crystal; space group; theory; result
Ni6Ir; I4/mmm; DFT-r2SCAN; calculated band gap 0.00 eV
ordered Sr1.5Ca1.5Al2TeO9; P321; DFT-r2SCAN; "density 5.16 g/cm³; energy above competing phases 72 meV/atom; cohesive energy 5.50 eV/atom"
Mn3Ni2Be20Al5; Imm2; DFT-r2SCAN; "largest atomic moment 2.57 μB; magnetisation 0.00 T; size of the spin polarisation at Fermi level 0.00 %; lead of parallel spins over the best other order -65 meV per magnetic atom"
Ag3Cu4O8; P-1; DFT-r2SCAN; net magnetic moment 0.00 μB per atom